Calculated properties

Ta2Nb4As3P3 (Cm), Si substituting for P (next to 5 Nb and 1 Ta), 1 in 9 by optB88-vdW -> average DOS within approximately ±0.4 eV of the Fermi level 0.343 states/eV per atom
orthorhombic Rh5W3 (Amm2), neutral vacant W site (site 3 of 3), 32-atom host supercell by mBEEF -> average DOS within approximately ±0.4 eV of the Fermi level 0.756 states/eV per atom
cubic AlPt7 (Fm-3m), neutral vacant Pt site (next to 12 Pt), 32-atom host supercell by vdW-DF-cx -> average DOS within approximately ±0.4 eV of the Fermi level 1.050 states/eV per atom
orthorhombic AlB4Ti3 (Pmmm), Cd replacing Al, 1 in every 4 substituted by r2SCAN+SOC -> average DOS within approximately ±0.4 eV of the Fermi level 0.349 states/eV per atom
rhombohedral CrMgO3 (R-3), Bi replacing Cr, 1 in every 8 substituted by SOGGA11 -> average DOS within approximately ±0.4 eV of the Fermi level 0.433 states/eV per atom, spin polarisation of the electronic states near the Fermi level 99.86 %, total spin magnetic moment of the cell 15 μB, maximum spin magnetic moment on a single atom 2.343 μB
orthorhombic Cu2GeS3 (Imm2), Bi replacing Cu, 1 in every 10 substituted by DFT (r2SCAN) -> average DOS within approximately ±0.4 eV of the Fermi level 0.113 states/eV per atom
tetragonal Ag3Al4GaLa2 (P-4m2), Cd replacing Ga, 1 in every 4 substituted by DFT (PBEsol) -> average DOS within approximately ±0.4 eV of the Fermi level 0.499 states/eV per atom
Y2AgAl8 (P4/mmm), neutral Al vacancy (site 1 of 3), 33-atom cell by mBEEF -> average DOS within approximately ±0.4 eV of the Fermi level 0.324 states/eV per atom
rhombohedral C7Ta4Ti3 (R3m), Hf replacing Ti (site 2 of 3), 11.1% Hf-doped by DFT (r2SCAN) -> average DOS within approximately ±0.4 eV of the Fermi level 0.270 states/eV per atom
Mo3Co (Pm-3n) by MS1 -> average DOS within approximately ±0.4 eV of the Fermi level 0.864 states/eV per atom, spin polarisation of the electronic states near the Fermi level -17.36 %, maximum spin magnetic moment on a single atom 1.459 μB
rhombohedral Ag2Al2Cu (R-3m) by DFT (r2SCAN) -> average DOS within approximately ±0.4 eV of the Fermi level 0.283 states/eV per atom
BaSrPdAg (F-43m), neutral Ba vacancy, 32-atom cell by rev-vdW-DF2 -> average DOS within approximately ±0.4 eV of the Fermi level 0.450 states/eV per atom
monoclinic Ag2Al7Y3 (C2/m) by DFT (PBEsol) -> average DOS within approximately ±0.4 eV of the Fermi level 0.372 states/eV per atom
monoclinic GaIn2SeTe2 (C2) by r2SCAN+D3(BJ)-ATM+SOC -> average DOS within approximately ±0.4 eV of the Fermi level 0.377 states/eV per atom
rhombohedral Ca5S8Y3 (R-3m), neutral vacant Ca site (site 2 of 3), 32-atom host supercell by hybrid DFT (HSE06) -> average DOS within approximately ±0.4 eV of the Fermi level 0.217 states/eV per atom
Zr2Cu2GeSiAs2 (P-4m2) by AM05 -> average DOS within approximately ±0.4 eV of the Fermi level 0.205 states/eV per atom
trigonal Mg2Pt3Zr (P-3m1), neutral vacant Mg site (site 1 of 3), 36-atom host supercell by DFT (r2SCAN) -> average DOS within approximately ±0.4 eV of the Fermi level 0.476 states/eV per atom
cubic FeMn2Sn (F-43m), neutral Mn-on-Fe antisite defect, 32-atom host supercell by DFT (r2SCAN) -> average DOS within approximately ±0.4 eV of the Fermi level 0.815 states/eV per atom, spin polarisation of the electronic states near the Fermi level -51.61 %, total spin magnetic moment of the cell 76.05 μB, maximum spin magnetic moment on a single atom 3.656 μB
hexagonal MoRu5 (P-6m2) by DFT (LDA) -> average DOS within approximately ±0.4 eV of the Fermi level 0.889 states/eV per atom
Fe2CoGe (F-43m) by optB88-vdW -> average DOS within approximately ±0.4 eV of the Fermi level 0.664 states/eV per atom, spin polarisation of the electronic states near the Fermi level -4.09 %, maximum spin magnetic moment on a single atom 2.619 μB
SnGe8Si (R3m), C substituting for Ge (site 4 of 8), 1 in 24 by DFT (r2SCAN) -> average DOS within approximately ±0.4 eV of the Fermi level 0.069 states/eV per atom
orthorhombic S3SeSnTi (Imm2) by DFT (PBEsol) -> average DOS within approximately ±0.4 eV of the Fermi level 0.271 states/eV per atom, G_VRH 21.23 GPa, isotropic Young's modulus in the Voigt–Reuss–Hill (VRH) scheme 53.87 GPa, ν_VRH 0.269, longitudinal sound velocity vl (polycrystalline) 3.973 km/s, polycrystalline shear wave velocity 2.235 km/s
tetragonal Ni2Si2Zr (I4/mmm), Sn replacing Si, 1 in every 10 substituted by vdW-DF -> average DOS within approximately ±0.4 eV of the Fermi level 0.599 states/eV per atom
orthorhombic P2W (Cmc2_1), Sr replacing W, 1 in every 12 substituted by hybrid DFT (HSE06) -> average DOS within approximately ±0.4 eV of the Fermi level 0.175 states/eV per atom
tetragonal Cu2Ge4NbV (P4mm), neutral H at an interstitial site, 32-atom host supercell by vdW-DF-C09 -> average DOS within approximately ±0.4 eV of the Fermi level 0.343 states/eV per atom
tetragonal CuS4Zr2 (I4_1/amd) by DFT (r2SCAN) -> average DOS within approximately ±0.4 eV of the Fermi level 0.378 states/eV per atom
monoclinic Ge4Mo4Ti3Zr (Pm) by DFT (LDA) -> average DOS within approximately ±0.4 eV of the Fermi level 0.554 states/eV per atom
VIr2Al8 (Immm), Ge substituting for Al (next to 7 Al, 3 Ir and 1 V), 1 in 32 by DFT (PBEsol) -> average DOS within approximately ±0.4 eV of the Fermi level 0.246 states/eV per atom
tetragonal AlCrMn (I4mm) by hybrid DFT (HSE06) -> average DOS within approximately ±0.4 eV of the Fermi level 0.436 states/eV per atom
rhombohedral LaPSY (R3m), Se replacing S, 1 in every 7 substituted by hybrid DFT (HSE06) -> average DOS within approximately ±0.4 eV of the Fermi level 0.301 states/eV per atom
tetragonal La4Ni3O8 (I4/mmm) by mTASK -> average DOS within approximately ±0.4 eV of the Fermi level 0.219 states/eV per atom
AlC2Zr3 MAX phase, Ge replacing C, 25% Ge-doped by DFT (PBEsol) -> average DOS within approximately ±0.4 eV of the Fermi level 0.449 states/eV per atom